DFT results

With r²SCAN+rVV10, we obtain for a top Zn atom (originally bonded to 3 O) carrying 2 Cl and 2 THF (the surface has 2 H on its O atoms) on wurtzite-type ZnO(10-10), clean surface (A = 1.34 nm² per surface cell) (remark: a state may be metastable) a net Bader charge on the Zn atom of 1.32 e, a Q_Bader(ligands, total) of -1.22 e, a displacement of the Zn atom toward the vacuum of 2.33 Å, a shortest bond distance from the Zn atom to the surface of 1.95 Å and a number of surface atoms still bonded to the Zn atom of 1.